Calculated properties

We ran DFT (r2SCAN) on Ca7FePt24O48 (calcium iron platinum oxide) [Cmmm] (remark: the magnetic order is undecided) and found that its total magnetic moment per atom is 0.05 μ_B/atom.
We ran DFT (r2SCAN) on the Li-Mg-Al compound Li2MgAl5 [I4/mmm] and found that its V/N is 16.8 Å3/atom.
We ran DFT (r2SCAN) on a neutral O vacancy defect in Ba3SrRu2O9 (barium strontium ruthenium oxide) [C2/c] (O-rich) and found that its defect formation enthalpy ΔH_f is 3.36 eV.
We ran hybrid DFT (HSE06) on YFe(BO3)2 [R-3] and found that its V/N is 10.3 Å3/atom.
When ordered In0.5Al0.5N [I-42d] is calculated with r2SCAN+rVV10, the bulk elastic modulus is 176 GPa.
We ran the study of adsorption in HSE06 (starting from r2SCAN's structures) on the (100) face of HfTa3C4 (hafnium tantalum carbide) [Pm-3m] (remark: on one of two sides that nearly tie) and found that its H adsorption energy (HSE06) is -0.04 eV.
When La2IrGe [P21/m] is calculated with DFT (r2SCAN), the enthalpy of formation is -0.85 eV atom⁻¹.
When chalcopyrite BeSiP2 is calculated with hybrid DFT (HSE06), the enthalpy of formation is -0.46 eV atom⁻¹.